{"compound": "an isolated pair of neutral Xe and Cs atoms", "system": "lowest electronic state found, spin-unrestricted", "method": "scalar-relativistic r²SCAN", "⟨S²⟩ at 3.75 Å": 0.75, "⟨S²⟩ at 4 Å": 0.75}
{"compound": "gas-phase reaction Sr(C5Me5)2 + HF → Sr(C5Me5)F + C5Me5H", "method": "ωB97M-V//PBE0-D3(BJ)", "remark": "not checked against measurements; the saddle lies below the separated products; the reactants first form a complex; the barrier from the reactants' complex may be much higher", "one-step barrier height in enthalpy at 298 K with respect to the free reactants [kJ mol⁻¹]": -52.2, "one-step Gibbs activation energy at 298 K and 1 bar with respect to the free reactants [kJ mol⁻¹]": -9, "one-step Gibbs activation energy at 500 K and 1 bar with respect to the free reactants [kJ mol⁻¹]": 21, "one-step Gibbs activation energy at 700 K and 1 bar with respect to the free reactants [kJ mol⁻¹]": 51}